Calculated properties

RPBE//r²SCAN+rVV10 predicts that the reaction Cl* + H* → HCl(g) (recombinative desorption) at neighbouring atoms of two dimers in one row (Ge-Cl and Ge-H) on otherwise H-terminated Ge(001)-(2×1) (lateral cell area of 2.56 nm²) (remark: not checked against measurements) has a reaction energy (to the separated products) of 1.66 eV. transition-state theory on ωB97M-V//r²SCAN+rVV10 predicts that the reaction H* + H* → H2(g) (recombinative desorption) at neighbouring atoms of two dimers in one row (Si-H and Si-H) on strained Si(001)-2x1:H (−1.5% in-plane, negative for compression) (lateral cell area of 2.29 nm²) (remark: r2SCAN+rVV10 missed its lab check on barriers) has a log10 of the rate constant of crossing the barrier in s⁻¹ (400 °C) of -6.7, a log10 of the rate constant of crossing the barrier in s⁻¹ (600 °C) of -1.9, a log10 of the rate constant of crossing the barrier in s⁻¹ (800 °C) of 1.1 and a log10 of the rate constant of crossing the barrier in s⁻¹ (1000 °C) of 3.2. transition-state theory on rev-vdW-DF2//r²SCAN+rVV10 gives RuO4 adsorbed on a full inhibitor layer of hexafluoroacetylacetone (enol) (bound by Hhfac → C5HO2F6* + ½ H2; 2.5 per nm²) on bare (0001) face of ruthenium (A = 1.57 nm², P = 10 Pa) (remark: not checked against measurements; it binds more strongly between the inhibitors; with estimated vibrations) a log10 of the equilibrium fractional coverage by the intact molecule, ignoring reactions (250 °C) of -10.0. r²SCAN ΔSCF gives a Zn atom (neighbours O at 1.93, 2.03 and 2.05 Å; H at 1.69 Å; nearest metal Zn at 3.06 Å; 1.69 Å from the defect) at interstitial H (charge -1; as H on metal; nearest metals Zn at 1.7 Å, Zn at 1.8 Å, In at 3.1 Å, In at 3.4 Å and Zn at 3.7 Å) in amorphous InGaZnO4 of low density (5.24 g/cm³) (remark: not checked against measurements; a learned potential made the glass; the structure isn't a minimum in HSE06; usually not the lowest form at this charge; includes a lasting rearrangement of the glass; without the cell's charged background, about 0.2 eV higher per unit of positive charge) a core-level Zn 2p binding-energy shift (relative to its element's mean in the defect-free film) of 0.39 eV. HSE06 gives Co interstitial inside the layer of free-standing monolayer 2H-WSe2 (remark: the same atoms are lower as another defect; not checked against measurements) a binding energy of the free neutral atom to the sheet (positive if bound) of -0.03 eV. harmonic transition-state theory on optB88-vdW//rev-vdW-DF2 gives the reaction SiFI* → SiF* + I* on Si-terminated C54-TiSi2(111) (remark: the same calculation in rev-vdW-DF2 missed its lab check on barriers; the saddle has no imaginary mode on a rigid slab) a log10 of the forward rate constant in s⁻¹ (200 °C) of 8.1, a log10 of the forward rate constant in s⁻¹ (300 °C) of 8.9, a log10 of the forward rate constant in s⁻¹ (400 °C) of 9.4 and a log10 of the backward rate constant in s⁻¹ (300 °C, per site at unit coverages) of 9.4. HSE06-D3(BJ)//r²SCAN+rVV10 predicts that a full inhibitor layer of pyridine (bound by pyridine → pyridine*) on amorphous HfO2 film surface with an areal OH density of 6.7/nm² (1.19 nm² periodic slab, molecular surface concentration 1.7 nm⁻²) (remark: r2SCAN+rVV10 missed its lab check on layers' densities and losses; one more molecule would fit; one patch of a glass that a learned potential made; this layer may not form) has a mean reaction energy per molecule of -1.18 eV and a reaction energy of putting back the most weakly held molecule of -0.88 eV. HSE06 predicts that a Ga-on-Si substitution (Ga(Si)) in β-Si3N4 (most stable configuration of each charge state) (remark: not checked against measurements) has a lowest principal value of the elastic dipole (positive if it expands the crystal) (charge -1, Fermi level at the valence band top) of 8.7 eV, a middle principal value of the elastic dipole (positive if it expands the crystal) (charge -1, Fermi level at the valence band top) of 11.4 eV and a highest principal value of the elastic dipole (positive if it expands the crystal) (charge -1, Fermi level at the valence band top) of 12.3 eV. ωB97M-V//ωB97X-D3(BJ) predicts that gaseous LaCl2(OiPr) (name: dichloro(isopropoxo)lanthanum) has a La 6s share of the extra electron's orbital in the relaxed anion of 46 %, a La 5d share of the extra electron's orbital in the relaxed anion of 33 %, a share of the extra electron's orbital in the relaxed anion that lies outside the free atoms' occupied shells of 20 % and a root-mean-square radius of the extra electron's orbital in the relaxed anion of 2.6 Å. ωB97M-V//r²SCAN+rVV10 gives an inhibitor layer of pivalic acid (bound by tBuCOOH + OH* → C5H9O2* + H2O) on SiOCH, modeled as methylated amorphous SiO2 with 2.8 Si-CH3 and 1.4 OH per nm² (slab cell with a surface area of 1.45 nm²) (remark: r2SCAN+rVV10 missed its lab check on layers' densities and losses; another form might fill its gaps; one patch of a glass that a learned potential made; the slab may have a lower form; this layer may not form) a saturation coverage (until sites run out or further molecules gain over 0.6 eV less than the first) of 0.7 molecules per nm². PBE0-D3(BJ)/SMD//B3LYP-D4 with no outer waters predicts that the aqueous conversion of [Cu(CH4N2S)(H2O)5]²⁺ (octahedral, doublet, ligand bound by 1 S) to [Cu(CH4N2S)(H2O)4]²⁺ (square pyramidal, doublet, ligand bound by 1 S) (balanced by liquid water; ligand, in any protonation state: thiourea) (remark: not checked against measurements; a structure keeps a stray imaginary mode) has a standard Gibbs energy change at 25 °C of -4.8 kJ/mol. r²SCAN on r²SCAN+rVV10 geometries predicts that 2H-MoSe2:Ta (P63/mmc, 12.5% Mo-site substitution, [Ta] = 2.0×10²¹ cm⁻³) (bulk layered material, ordered neutral dopants, lattice constants fixed at pristine r2SCAN+rVV10 values, SOC neglected) (remark: not checked against measurements) has a band velocity relative to the undoped band's (corrected for the array's band folding, at the Fermi surface) of 1.01, a spectral weight kept by the unfolded band (at the Fermi surface) of 86 %, a share of the band on Ta (at the Fermi surface) of 6.8 % and a share of the band on the replaced atom before doping (at the Fermi surface) of 9.3 %. r²SCAN-D4//ωB97X-D3(BJ) gives the gas-phase dissociative ionization e⁻ + RuMeF2 → RuMeF + F⁺ + 2 e⁻ (remark: not checked against measurements) a thermochemical threshold energy at 0 K of 22.47 eV. PBEsol gives cubic C (Fd-3m) (pure shear stress on the (110) plane in the [1-10] direction) (remark: the same calculation in r2SCAN missed its lab check; another distortion may set in much earlier) an ideal shear strength (first peak of the true stress) of 131.3 GPa. binary-encounter-Bethe (BEB) theory on Hartree-Fock orbitals with an ωB97M-V threshold gives gaseous InCl3(NCMe) (name: (acetonitrile)trichloroindium) (remark: not checked against measurements) a total electron-impact ionization cross section at 100 eV of 18.4 Å², a total electron-impact ionization cross section at 200 eV of 14.7 Å², a total electron-impact ionization cross section at 500 eV of 8.72 Å² and a total electron-impact ionization cross section at 1000 eV of 5.32 Å². ωB97M-V//ωB97X-D3(BJ) predicts that the gas-phase dissociative ionization e⁻ + MoCl4(NEt2) → MoCl4 + NEt2⁺ (rearranged) + 2 e⁻ (remark: not checked against measurements) has a thermochemical threshold energy at 0 K of 6.84 eV. B2GP-PLYP-D3(BJ)//ωB97X-D3(BJ) gives the gas-phase dissociative electron attachment e⁻ + GeMe3(OSiMe3) → GeMe3⁻ + OSiMe3 (remark: not checked against measurements) a thermochemical threshold energy at 0 K of 3.75 eV. r²SCAN ΔSCF on r²SCAN+rVV10 geometries predicts that a surface Mo atom (bonded to 10 Mo, and to Cl of the adsorbate; level with the adsorbate-free surface's top heavy atom; one of 6 alike) beside intact adsorbed MoCl5 on adsorbate-free Mo (110) facet (coverage = 0.89/nm2) (remark: its lab check passed, but had no case like this; may be in another magnetic state; at best metastable, as a reacted form is lower) has a core-level Mo 3d5/2 binding energy (from the Fermi level, calibrated to one measured line) of 227.72 eV, a core-level Mo 3d5/2 binding-energy shift (relative to the substrate's own line) of -0.18 eV, an initial-state part of the Mo 3d5/2 shift (relative to the substrate's own line) of -0.01 eV and a final-state (screening) part of the Mo 3d5/2 shift (relative to the substrate's own line) of -0.17 eV. scalar-relativistic PBE0 gives a two-atom system of uncharged Ar and Ga in free space (lowest state found, head-on (180° c.m. scattering), c.m. energies) (remark: not checked against measurements) a distance of closest approach (at 1 eV) of 2.249 Å, a distance of closest approach (at 3 eV) of 1.920 Å, a distance of closest approach (at 10 eV) of 1.575 Å, a distance of closest approach (at 30 eV) of 1.285 Å, a distance of closest approach (at 100 eV) of 0.976 Å and a distance of closest approach (at 300 eV) of 0.722 Å. r²SCAN-D4//ωB97X-D3(BJ) predicts that the separation of gas-phase Sb(SH) into neutral Sb and SH fragments (remark: not checked against measurements) has a bond dissociation energy at 0 K of 2.44 eV. r2SCAN gives a Zn atom (bonded to 4 O; 2.94 Å from the defect) at interstitial H (charge -1; as H on metal; nearest metals Zn at 1.7 Å, Ga at 1.7 Å, Zn at 2.8 Å, Zn at 2.9 Å and Ga at 3.1 Å) in In-Ga-Zn oxide (amorphous, 5:1:3 metal atomic ratio) (remark: such values missed their lab check; a learned potential made the glass; usually not the lowest form at this charge; includes a lasting rearrangement of the glass) a quadrupole coupling C_Q of ⁶⁷Zn of -22.9 MHz and a field-gradient asymmetry η of 0.82. r²SCAN+rVV10 predicts that GaMe3 adsorbed on bare GaN(10-10) (coverage 1.01 per nm², reacted: split into GaCH3 (on Ga and N) and 2 × CH3 (on Ga), 2 Ga-C bonds opened) (remark: not checked against measurements; other products may be lower) has a reactive adsorption energy from the gas (negative if exothermic) of -2.71 eV. RPBE//rev-vdW-DF2 gives the (310) facet of cubic CoSi2 (cobalt silicide) (Fm-3m) (remark: not checked against measurements) a surface energy of 1.90 J/m². r²SCAN+rVV10 on r²SCAN geometries gives one impact of a neutral 4 eV Xe atom on uncovered Pt(111) substrate (incidence angle 45° from the surface normal, impact parameters 1.59 and 1.69 Å to two top-layer Pt atoms, slab at 0 K, at peak force on the projectile) (remark: not checked against measurements; one trajectory, not a mean) a potential energy (relative to the slab at rest and the projectile far away) of 1.23 eV. HSE06 on r²SCAN geometries predicts that a Ga atom (neighbours O at 1.89, 1.90, 1.98 and 2.08 Å; H at 1.83 Å; nearest metal Zn at 2.87 Å; 1.76 Å from the defect) at an O vacancy holding one H (charge -1; as H on metal; the missing O was bonded to 2 In and 1 Ga; nearest metals Ga at 1.8 Å, In at 1.8 Å, In at 2.0 Å, Ga at 3.2 Å and Ga at 3.2 Å) in In-Ga-Zn oxide (amorphous, 1:3:2 metal atomic ratio) (remark: such values missed their lab check; a learned potential made the glass; it may ionize in a larger cell; metals trap two of the electrons, and in HSE06 such forms are almost never as stable as charge +1) has a quadrupole coupling C_Q of ⁷¹Ga of -13.2 MHz and a field-gradient asymmetry η of 0.74. r²SCAN+rVV10 gives Ce-doped m-HfO2 (P21/c), 6.25 cat% Ce (-1% biaxial strain relative to the polar phase's (111) plane, lowest-energy orientation for this phase, one Hf30Ce2O64 SQS cell) (remark: the monoclinic phase is strongly distorted) a volume per cation site of 34.93 Å³ and a mean in-plane stress (positive if tensile) of -0.4 GPa. PBEsol at r²SCAN's lattice gives the C–Si complex (C(O)–Si(Zr)) in monoclinic ZrO2 (charge +4, at a 3-fold site of O, C1 symmetry, local vibrational mode: the 3rd highest of 3) (remark: its lab check passed, but had no case like this) a harmonic wavenumber of 841 cm-1. r²SCAN+rVV10 predicts that H2 adsorbed on bare Cu2O(111) (coverage 0.81 per nm², intact) (remark: distant slab atoms move, so it may depend on the cell's size; the surface is metastable, as it has a lower form) has a deformation energy of the surface of 0.22 eV, a deformation energy of the adsorbate of 0.09 eV, an interaction energy of the deformed adsorbate and surface of -0.74 eV, a nonlocal dispersion term of the adsorption energy of -0.05 eV, a zero-point energy change on adsorption of 0.13 eV and a highest harmonic wavenumber of the adsorbate of 3291 cm-1. PBEsol predicts that chemical (antisite) disorder in hexagonal intermetallic Ti3Al (P63/mmc) (degree of long-range order η = 0.75, 1 for perfect order, 0 for a random alloy) has a density of 4.36 g/cm³ and a volume change from the perfect crystal with as many sites (uncertain by 0.5 points or more) of 0.5 %. r2SCAN predicts that amorphous indium gallium zinc oxide (In:Ga:Zn = 2:3:1 in atomic ratio) with interstitial hydrogen (H attached to both Ga (1.70 Å) and In (2.16 Å), 2.48 Å from the closest O, charge state q = -1) (remark: a learned potential made the glass; this method's wavenumbers just missed their lab check) has a highest harmonic wavenumber of H of 1443 cm-1 and a Bader charge of H of -0.47 e. r²SCAN+rVV10 predicts that the reaction Si-C + H2O → Si-OH + H-C of one molecule with one Si-C bond in hydrogenated amorphous silicon carbonitride (SiCN:H) with 39% H (modelled as Si36N22C28H54) (at one 1.85 Å bond picked as typical, with the attacked Si bonded to 1 H, 1 N and 2 C, and the leaving C to 1 H and 3 Si at angles of 106°, 110° and 116° to the bond, with the molecule beside it, before it reacts) (remark: the glass is a bond-switching model) has a distance from the attacked Si to the leaving C of 1.85 Å, a distance from the attacked Si to the molecule's O of 3.81 Å, a distance from the molecule's O to the transferred H of 0.97 Å and a distance from the leaving C to the transferred H of 5.51 Å. ωB97M-V//ωB97X-D3(BJ) gives gaseous MoO2Cl(AsH3) (name: (arsine)chlorodioxomolybdenum) (remark: not checked against measurements; a ground state's spin is unsure) an adiabatic electron affinity of 1.87 eV.